DFT results

DFT (r2SCAN) predicts that Ni5Si3 (nickel silicide) in Cmmm has a ⟨q_Bader⟩(Ni) of -0.29 e and a ⟨q_Bader⟩(Si) of 0.49 e.
DFT (r2SCAN) gives the Ta-Os-Be compound TaOs3Be8 in P3m1 a ⟨q_Bader⟩(Ta) of 1.06 e, a ⟨q_Bader⟩(Os) of -3.40 e and a ⟨q_Bader⟩(Be) of 1.39 e.
r2SCAN+rVV10 gives C12H14N2O3S3 in P-1 a ⟨q_Bader⟩(C) of 0.19 e, a ⟨q_Bader⟩(H) of 0.05 e, a ⟨q_Bader⟩(O) of -1.32 e, a ⟨q_Bader⟩(N) of -1.30 e and a ⟨q_Bader⟩(S) of 1.19 e.
r2SCAN+rVV10 gives CuTe3 in R-3m a ⟨q_Bader⟩(Cu) of 0.17 e and a ⟨q_Bader⟩(Te) of -0.06 e.
DFT (r2SCAN) gives Sc5P2 (scandium phosphide) in P-1 a ⟨q_Bader⟩(Sc) of 0.94 e and a ⟨q_Bader⟩(P) of -2.36 e.
r2SCAN+rVV10 gives VHTe2 in R3m a ⟨q_Bader⟩(V) of 1.19 e, a ⟨q_Bader⟩(H) of -0.43 e and a ⟨q_Bader⟩(Te) of -0.38 e.
r2SCAN+U gives perovskite CoRbF3 a ⟨q_Bader⟩(Rb) of 0.90 e, a ⟨q_Bader⟩(Co) of 1.54 e and a ⟨q_Bader⟩(F) of -0.82 e.
DFT (r2SCAN) predicts that Hf3O3N2 in Cmcm has a ⟨q_Bader⟩(Hf) of 2.58 e, a ⟨q_Bader⟩(O) of -1.39 e and a ⟨q_Bader⟩(N) of -1.80 e.
DFT (r2SCAN) predicts that the Pt-Au-Zn compound PtAuZn2 in Pmm2 has a ⟨q_Bader⟩(Pt) of -0.75 e, a ⟨q_Bader⟩(Au) of -0.53 e and a ⟨q_Bader⟩(Zn) of 0.64 e.
DFT (r2SCAN) predicts that SrHfO3 (strontium hafnium oxide) in Cmcm has a ⟨q_Bader⟩(Sr) of 1.62 e, a ⟨q_Bader⟩(Hf) of 2.68 e and a ⟨q_Bader⟩(O) of -1.44 e.
r2SCAN+rVV10 predicts that AlSe (aluminum selenide) in P-6m2 has a ⟨q_Bader⟩(Se) of -1.49 e.
r2SCAN+U+rVV10 gives FeAl2I8 (iron aluminum iodide) in C2/m a ⟨q_Bader⟩(Fe) of 1.08 e, a ⟨q_Bader⟩(Al) of 2.18 e and a ⟨q_Bader⟩(I) of -0.68 e.
DFT (r2SCAN) gives Sr2Ir3Sb4 (strontium iridium antimonide) in Fmmm a ⟨q_Bader⟩(Sr) of 1.42 e, a ⟨q_Bader⟩(Ir) of -0.90 e and a ⟨q_Bader⟩(Sb) of -0.04 e.
DFT (r2SCAN) predicts that the Y-Ru-In compound Y6RuIn2 in Pmm2 has a ⟨q_Bader⟩(Y) of 1.28 e, a ⟨q_Bader⟩(Ru) of -3.20 e and a ⟨q_Bader⟩(In) of -2.25 e.
DFT (r2SCAN) gives TiAg2Te3O12 in C2/m a ⟨q_Bader⟩(Ag) of 0.75 e, a ⟨q_Bader⟩(Ti) of 2.41 e, a ⟨q_Bader⟩(Te) of 3.51 e and a ⟨q_Bader⟩(O) of -1.20 e.
DFT (r2SCAN) gives Li4GdOsO6 (lithium gadolinium osmium oxide) in C2 a ⟨q_Bader⟩(Li) of 0.90 e, a ⟨q_Bader⟩(Gd) of 2.09 e, a ⟨q_Bader⟩(Os) of 2.20 e and a ⟨q_Bader⟩(O) of -1.32 e.
DFT (r2SCAN) gives the Sc-Co-Ru-Ga compound Sc4Co2RuGa in R-3m a ⟨q_Bader⟩(Sc) of 1.46 e, a ⟨q_Bader⟩(Co) of -1.16 e, a ⟨q_Bader⟩(Ru) of -2.05 e and a ⟨q_Bader⟩(Ga) of -1.46 e.
DFT (r2SCAN) gives the Mg-Hf-Rh-Ga compound Mg2HfRh4Ga in P4/mmm a ⟨q_Bader⟩(Mg) of 1.59 e, a ⟨q_Bader⟩(Hf) of 1.65 e, a ⟨q_Bader⟩(Rh) of -1.31 e and a ⟨q_Bader⟩(Ga) of 0.41 e.
r2SCAN+rVV10 gives NaK5O2Br2 in Amm2 a ⟨q_Bader⟩(K) of 0.79 e, a ⟨q_Bader⟩(Na) of 0.82 e, a ⟨q_Bader⟩(O) of -1.54 e and a ⟨q_Bader⟩(Br) of -0.86 e.
DFT (r2SCAN) gives Sc4Rh3Ge in Pmmm a ⟨q_Bader⟩(Sc) of 1.56 e, a ⟨q_Bader⟩(Rh) of -1.62 e and a ⟨q_Bader⟩(Ge) of -1.35 e.
DFT (r2SCAN) gives the Sr-Ca-Mg compound Sr2Ca2Mg3 in Cmmm a ⟨q_Bader⟩(Sr) of 1.12 e, a ⟨q_Bader⟩(Ca) of 0.93 e and a ⟨q_Bader⟩(Mg) of -1.37 e.
DFT (r2SCAN) gives the Ta-V-Pt compound TaVPt2 in Cmmm a ⟨q_Bader⟩(Ta) of 1.23 e, a ⟨q_Bader⟩(V) of 1.09 e and a ⟨q_Bader⟩(Pt) of -1.16 e.
DFT (r2SCAN) predicts that Fe15Ge (iron germanide) in Cmmm has a ⟨q_Bader⟩(Fe) of 0.03 e and a ⟨q_Bader⟩(Ge) of -0.45 e.
r2SCAN+rVV10 predicts that Cu2FrBrCl2 in P2_1/m has a ⟨q_Bader⟩(Fr) of 0.88 e, a ⟨q_Bader⟩(Cu) of 0.54 e, a ⟨q_Bader⟩(Br) of -0.54 e and a ⟨q_Bader⟩(Cl) of -0.71 e.